Simulation summary

## non-crystalline In–Ga–Zn oxide with [In]:[Ga]:[Zn] = 5:1:6, Ga atom (neighbours O at 1.84, 2.01, 2.04 and 2.07 Å; H at 1.68 Å; nearest metal Zn at 2.80 Å; 1.68 Å from the defect) at an O vacancy holding two H (charge +2; as one H on metal and a hydroxyl; the missing O was bonded to 2 In and 1 Ga; nearest metals Ga at 1.8 Å, In at 2.3 Å, In at 2.4 Å, Zn at 3.4 Å and Zn at 3.7 Å)
r2SCAN meta-GGA results
remark: not checked against measurements; a learned potential made the glass; without the cell's charged background, about 0.2 eV higher per unit of positive charge; with the core hole its sign may differ
initial-state Ga 1s core-level binding energy shift relative to the Ga average in the defect-free film: 0.45 eV
Ga 1s binding energy shift in the initial-state approximation, relative to the same atom without the defect: 0.23 eV

## gallium zinc oxide (amorphous, 5 Ga per 1 Zn), Ga atom (neighbours O at 1.84, 1.84 and 1.94 Å; H at 1.54 Å; nearest metal Ga at 2.96 Å; 1.54 Å from the defect) at an O vacancy holding one H (charge -1; as H on metal; the missing O was bonded to 3 Ga; nearest metals Ga at 1.8 Å, Ga at 1.8 Å, Ga at 1.9 Å, Zn at 3.6 Å and Ga at 3.6 Å)
r2SCAN meta-GGA results
remark: not checked against measurements; a learned potential made the glass; metals trap two of the electrons; without the cell's charged background, about 0.2 eV higher per unit of positive charge; with the core hole its sign may differ
initial-state Ga 1s core-level binding energy shift relative to the Ga average in the defect-free film: -0.29 eV
Ga 1s binding energy shift in the initial-state approximation, relative to the same atom without the defect: -0.34 eV

## indium gallium oxide (amorphous, 1 In per 2 Ga), Ga atom (bonded to 4 O and 1 H; to 5 O without the defect; 2.00 Å from the defect) at an O vacancy holding one H (charge -1; as H on metal; the missing O was bonded to 3 Ga; nearest metals Ga at 1.6 Å, Ga at 2.1 Å, Ga at 2.9 Å, In at 3.1 Å and In at 3.4 Å)
r2SCAN meta-GGA results
remark: not checked against measurements; a learned potential made the glass; metals trap two of the electrons, and in HSE06 such forms are almost never as stable as charge +1; includes a lasting rearrangement of the glass; without the cell's charged background, about 0.2 eV higher per unit of positive charge; with the core hole its sign may differ
initial-state Ga 1s core-level binding energy shift relative to the Ga average in the defect-free film: 0.47 eV
Ga 1s binding energy shift in the initial-state approximation, relative to the same atom without the defect: 0.60 eV

## indium gallium oxide (amorphous, 1 In per 1 Ga), Ga atom (bonded to 5 O; 3.70 Å from the defect) at an O vacancy holding two H (charge 0; as two H on metals; the missing O was bonded to 3 Ga; nearest metals Ga at 1.6 Å, Ga at 2.1 Å, Ga at 2.4 Å, In at 3.3 Å and Ga at 3.4 Å)
r2SCAN meta-GGA results
remark: not checked against measurements; a learned potential made the glass; includes a lasting rearrangement of the glass; with the core hole its sign may differ
initial-state Ga 1s core-level binding energy shift relative to the Ga average in the defect-free film: 0.00 eV
Ga 1s binding energy shift in the initial-state approximation, relative to the same atom without the defect: 0.24 eV

## gallium zinc oxide (amorphous, 2 Ga per 1 Zn), Ga atom (bonded to 5 O; 3.42 Å from the defect) at an O vacancy holding two H (charge 0; as two H on metals; the missing O was bonded to 2 Ga and 2 Zn; nearest metals Ga at 2.2 Å, Ga at 2.4 Å, Zn at 2.5 Å, Zn at 2.6 Å and Ga at 3.6 Å)
r2SCAN meta-GGA results
remark: not checked against measurements; a learned potential made the glass; with the core hole its sign may differ
initial-state Ga 1s core-level binding energy shift relative to the Ga average in the defect-free film: 0.09 eV
Ga 1s binding energy shift in the initial-state approximation, relative to the same atom without the defect: 0.02 eV

## gallium zinc oxide (amorphous, 1 Ga per 2 Zn), Ga atom (bonded to 4 O; 3.79 Å from the defect) at an O vacancy (charge +2; the missing O was bonded to 1 Ga and 2 Zn; nearest metals Zn at 1.7 Å, Ga at 2.6 Å, Zn at 3.1 Å, Zn at 3.2 Å and Ga at 3.3 Å)
r2SCAN meta-GGA results
remark: not checked against measurements; a learned potential made the glass; without the cell's charged background, about 0.2 eV higher per unit of positive charge; with the core hole its sign may differ
initial-state Ga 1s core-level binding energy shift relative to the Ga average in the defect-free film: 0.23 eV
Ga 1s binding energy shift in the initial-state approximation, relative to the same atom without the defect: 0.24 eV

## indium gallium oxide (amorphous, 1 In per 5 Ga), Ga atom (bonded to 5 O; 3.55 Å from the defect) at an O vacancy holding one H (charge -1; as H on metal; the missing O was bonded to 3 Ga; nearest metals Ga at 1.4 Å, Ga at 1.9 Å, Ga at 2.0 Å, Ga at 3.2 Å and Ga at 3.5 Å)
r2SCAN meta-GGA results
remark: not checked against measurements; a learned potential made the glass; metals trap two of the electrons, and in HSE06 such forms are almost never as stable as charge +1; without the cell's charged background, about 0.2 eV higher per unit of positive charge; with the core hole its sign may differ
initial-state Ga 1s core-level binding energy shift relative to the Ga average in the defect-free film: -0.20 eV
Ga 1s binding energy shift in the initial-state approximation, relative to the same atom without the defect: -0.20 eV

## non-crystalline In–Ga–Zn oxide with [In]:[Ga]:[Zn] = 1:3:6, Ga atom (bonded to 4 O; 3.41 Å from the defect) at interstitial H (charge -1; as a hydroxyl; nearest metals Zn at 2.5 Å, Zn at 2.6 Å, In at 2.7 Å, In at 2.8 Å and In at 3.1 Å)
r2SCAN meta-GGA results
remark: not checked against measurements; a learned potential made the glass; metals trap two of the electrons, and in HSE06 such forms are almost never as stable as charge +1; without the cell's charged background, about 0.2 eV higher per unit of positive charge; with the core hole its sign may differ
initial-state Ga 1s core-level binding energy shift relative to the Ga average in the defect-free film: 0.28 eV
Ga 1s binding energy shift in the initial-state approximation, relative to the same atom without the defect: -0.07 eV

## gallium zinc oxide (amorphous, 1 Ga per 5 Zn), Ga atom (bonded to 4 O; 3.54 Å from the defect) at an O vacancy (charge +2; the missing O was bonded to 4 Zn; nearest metals Zn at 2.0 Å, Zn at 2.2 Å, Zn at 2.6 Å, Zn at 2.9 Å and Zn at 3.3 Å)
r2SCAN meta-GGA results
remark: not checked against measurements; a learned potential made the glass; without the cell's charged background, about 0.2 eV higher per unit of positive charge; with the core hole its sign may differ
initial-state Ga 1s core-level binding energy shift relative to the Ga average in the defect-free film: 0.36 eV
Ga 1s binding energy shift in the initial-state approximation, relative to the same atom without the defect: 0.25 eV

## non-crystalline In–Ga–Zn oxide with [In]:[Ga]:[Zn] = 2:3:1, Ga atom (bonded to 4 O; 2.34 Å from the defect) at interstitial H (charge -1; as H on metal; nearest metals In at 1.8 Å, Zn at 1.9 Å, Ga at 2.3 Å, In at 2.6 Å and In at 3.5 Å)
r2SCAN meta-GGA results
remark: not checked against measurements; a learned potential made the glass; usually not the lowest form at this charge; includes a lasting rearrangement of the glass; without the cell's charged background, about 0.2 eV higher per unit of positive charge; with the core hole its sign may differ
initial-state Ga 1s core-level binding energy shift relative to the Ga average in the defect-free film: -0.13 eV
Ga 1s binding energy shift in the initial-state approximation, relative to the same atom without the defect: -0.37 eV

## glassy Ga2O3, Ga atom (bonded to 4 O and 1 H; to 5 O without the defect; 1.74 Å from the defect) at an O vacancy holding two H (charge 0; as two H on metals; the missing O was bonded to 3 Ga; nearest metals Ga at 1.6 Å, Ga at 2.0 Å, Ga at 2.1 Å, Ga at 3.0 Å and Ga at 3.6 Å)
r2SCAN meta-GGA results
remark: not checked against measurements; a learned potential made the glass; with the core hole its sign may differ
initial-state Ga 1s core-level binding energy shift relative to the Ga average in the defect-free film: 0.08 eV
Ga 1s binding energy shift in the initial-state approximation, relative to the same atom without the defect: 0.21 eV

## low-density a-InGaZnO4 model with ρ = 5.53 g·cm⁻³, Ga atom (neighbours O at 1.82, 1.83 and 1.87 Å; H at 1.64 Å; nearest metal Ga at 3.11 Å; 1.64 Å from the defect) at an O vacancy holding two H (charge 0; as two H on metals; the missing O was bonded to 3 In and 1 Ga; nearest metals Ga at 1.9 Å, In at 2.3 Å, In at 2.4 Å, In at 2.8 Å and Zn at 3.3 Å)
r2SCAN meta-GGA results
remark: not checked against measurements; a learned potential made the glass; includes a lasting rearrangement of the glass; with the core hole its sign may differ
initial-state Ga 1s core-level binding energy shift relative to the Ga average in the defect-free film: 0.07 eV
Ga 1s binding energy shift in the initial-state approximation, relative to the same atom without the defect: 0.32 eV

## amorphous Ga-Zn oxide (Ga:Zn = 1:1), Ga atom (bonded to 4 O; 3.98 Å from the defect) at an O vacancy holding two H (charge +2; as one H on metal and a hydroxyl; the missing O was bonded to 1 Ga and 2 Zn; nearest metals Ga at 1.7 Å, Zn at 2.1 Å, Zn at 2.1 Å, Zn at 2.9 Å and Zn at 3.8 Å)
r2SCAN meta-GGA results
remark: not checked against measurements; a learned potential made the glass; without the cell's charged background, about 0.2 eV higher per unit of positive charge; with the core hole its sign may differ
initial-state Ga 1s core-level binding energy shift relative to the Ga average in the defect-free film: -0.26 eV
Ga 1s binding energy shift in the initial-state approximation, relative to the same atom without the defect: 0.05 eV

## non-crystalline In–Ga–Zn oxide with [In]:[Ga]:[Zn] = 1:4:1, Ga atom (bonded to 4 O; 3.79 Å from the defect) at interstitial H (charge -1; as H on metal; nearest metals In at 1.8 Å, In at 3.0 Å, Ga at 3.1 Å, Ga at 3.2 Å and Ga at 3.2 Å)
r2SCAN meta-GGA results
remark: not checked against measurements; a learned potential made the glass; usually not the lowest form at this charge; includes a lasting rearrangement of the glass; without the cell's charged background, about 0.2 eV higher per unit of positive charge; with the core hole its sign may differ
initial-state Ga 1s core-level binding energy shift relative to the Ga average in the defect-free film: 0.19 eV
Ga 1s binding energy shift in the initial-state approximation, relative to the same atom without the defect: -0.03 eV

## amorphous In-Ga-Zn oxide (In:Ga:Zn = 1:1:4), Ga atom (bonded to 4 O; 3.44 Å from the defect) at interstitial H (charge -1; as H on metal; nearest metals In at 1.8 Å, In at 2.1 Å, Zn at 2.2 Å, Zn at 2.4 Å and Zn at 3.2 Å)
r2SCAN meta-GGA results
remark: not checked against measurements; a learned potential made the glass; usually not the lowest form at this charge; without the cell's charged background, about 0.2 eV higher per unit of positive charge; with the core hole its sign may differ
initial-state Ga 1s core-level binding energy shift relative to the Ga average in the defect-free film: -0.31 eV
Ga 1s binding energy shift in the initial-state approximation, relative to the same atom without the defect: 0.01 eV

## non-crystalline In–Ga–Zn oxide with [In]:[Ga]:[Zn] = 1:1:2, Ga atom (bonded to 4 O; 3.32 Å from the defect) at an O vacancy (charge +2; the missing O was bonded to 2 In and 2 Zn; nearest metals Zn at 1.8 Å, In at 2.3 Å, In at 2.3 Å, Zn at 2.8 Å and Ga at 3.3 Å)
r2SCAN meta-GGA results
remark: not checked against measurements; a learned potential made the glass; without the cell's charged background, about 0.2 eV higher per unit of positive charge; with the core hole its sign may differ
initial-state Ga 1s core-level binding energy shift relative to the Ga average in the defect-free film: 0.17 eV
Ga 1s binding energy shift in the initial-state approximation, relative to the same atom without the defect: 0.06 eV

## non-crystalline In–Ga–Zn oxide with [In]:[Ga]:[Zn] = 1:2:1, Ga atom (bonded to 5 O; 3.34 Å from the defect) at an O vacancy holding one H (charge +1; as H on metal; the missing O was bonded to 2 In, 1 Ga and 1 Zn; nearest metals Zn at 2.0 Å, In at 2.2 Å, In at 2.3 Å, Ga at 2.5 Å and In at 3.3 Å)
r2SCAN meta-GGA results
remark: not checked against measurements; a learned potential made the glass; without the cell's charged background, about 0.2 eV higher per unit of positive charge; with the core hole its sign may differ
initial-state Ga 1s core-level binding energy shift relative to the Ga average in the defect-free film: -0.02 eV
Ga 1s binding energy shift in the initial-state approximation, relative to the same atom without the defect: 0.11 eV

## non-crystalline In–Ga–Zn oxide with [In]:[Ga]:[Zn] = 5:1:3, Ga atom (bonded to 5 O; 3.53 Å from the defect) at an O vacancy holding one H (charge +1; as H on metal; the missing O was bonded to 2 In and 2 Zn; nearest metals In at 1.9 Å, Zn at 2.0 Å, Zn at 2.4 Å, In at 2.6 Å and Ga at 3.5 Å)
r2SCAN meta-GGA results
remark: not checked against measurements; a learned potential made the glass; without the cell's charged background, about 0.2 eV higher per unit of positive charge; with the core hole its sign may differ
initial-state Ga 1s core-level binding energy shift relative to the Ga average in the defect-free film: -0.03 eV
Ga 1s binding energy shift in the initial-state approximation, relative to the same atom without the defect: 0.23 eV